Calculated properties

SCAN gives the (110) B2 CsBr surface (9.0 Å thick) (remark: doubtful: it includes the strain energy of another functional's geometry) a surface energy per unit area of 0.17 J/m^2.

PBEsol gives the (110) surface of Li2SiO3 in Cmc21 (4.7 Å film) a surface energy per unit area of 0.99 J/m^2.

rev-vdW-DF2 predicts that the (11-20) rhombohedral ordered InP0.5Sb0.5 surface in R-3m (8.0 Å thick) (remark: doubtful: it includes the strain energy of another functional's geometry) has a surface energy per unit area of 0.64 J/m^2.

PBEsol gives the (110) surface of LiF in Fm-3m (21.3 Å film) a surface energy per unit area of 0.83 J/m^2. In experiments on LiF (Fm-3m), the surface energy is 0.34 J/m² (single crystal, solid-vapour).

WC gives the (110) B2 PdCu surface (10.7 Å thick) (remark: doubtful: it includes the strain energy of another functional's geometry) a surface energy per unit area of 1.72 J/m^2.

PBEsol gives the (010) orthorhombic IrPtSi2 surface in Pmc21 (12.0 Å thick) a surface energy per unit area of 2.43 J/m^2.

PBEsol gives the (11-20) surface of GaBSb2 in R3m (4.0 Å film) a surface energy per unit area of 0.48 J/m^2.

PBEsol gives the (111) surface of TaRu3 in Pm-3m (8.9 Å film) a surface energy per unit area of 2.64 J/m^2.

AM05 gives the (11-20) surface of CuNbO3 in R-3c (10.3 Å film) (remark: doubtful: it includes the strain energy of another functional's geometry) a surface energy per unit area of 0.81 J/m^2.

PBEsol predicts that the (11-20) rhombohedral Ga2NP surface in R3m (7.0 Å thick) has a surface energy per unit area of 0.56 J/m^2.

rSCAN gives the (11-20) rhombohedral Al2O3 surface in R-3 (9.6 Å thick) (remark: doubtful: it includes the strain energy of another functional's geometry) a surface energy per unit area of 1.99 J/m^2. In the lab, Al2O3 (phase not stated) shows a mean surface energy of 0.905 J/m² (polycrystal).

MACE-MPA-0 (machine-learned potential) predicts that the (11-20) surface of LiOsO3 in R-3c (5.1 Å film) has a surface energy per unit area of 1.18 J/m^2.

PET-OMAD-S (machine-learned potential) predicts that the (100) monoclinic ordered PbSe0.6Te0.4 surface in C2/m (12.7 Å thick) has a surface energy per unit area of 0.40 J/m^2.

SCAN gives the (001) rock-salt PbSe surface (18.3 Å thick) (remark: doubtful: it includes the strain energy of another functional's geometry) a surface energy per unit area of 0.23 J/m^2.

SevenNet-0 (machine-learned potential) predicts that the (010) orthorhombic ordered ZnS0.5Se0.5 surface in Pmc21 (13.7 Å thick) has a surface energy per unit area of 0.33 J/m^2.

r2SCAN gives the (11-20) trigonal ordered Cd0.5Zn0.5Te surface in P3m1 (6.6 Å thick) a surface energy per unit area of 0.25 J/m^2.

AM05 predicts that the (001) surface of VPtNi in C2/c (4.3 Å film) (remark: doubtful: it includes the strain energy of another functional's geometry) has a surface energy per unit area of 2.22 J/m^2.

TPSS predicts that the (10-10) hexagonal BaCl2 surface in P-62m (20.8 Å thick) (remark: doubtful: it includes the strain energy of another functional's geometry) has a surface energy per unit area of 0.21 J/m^2.

PBE gives the (001) surface of FeB-type TiSi in Pnma (5.0 Å film) a surface energy per unit area of 2.36 J/m^2.

PBE gives the (11-20) WC-type MoP surface (9.6 Å thick) (remark: doubtful: it includes the strain energy of another functional's geometry) a surface energy per unit area of 2.41 J/m^2.

MACE-MPA-0 (machine-learned potential) predicts that the (100) surface of Ni2Ge in Pnma (5.2 Å film) has a surface energy per unit area of 1.28 J/m^2.

PBE gives the (100) tetragonal BaPbSn2O6 surface in I-42m (11.7 Å thick) a surface energy per unit area of 0.94 J/m^2.

PET-OMat-S (machine-learned potential) gives the (100) tetragonal ScSnSe2I surface in I-4m2 (6.8 Å thick) a surface energy per unit area of 0.25 J/m^2.

LDA gives the (11-20) trigonal ScCu2AlO4 surface in P-3m1 (6.0 Å thick) a surface energy per unit area of 1.18 J/m^2.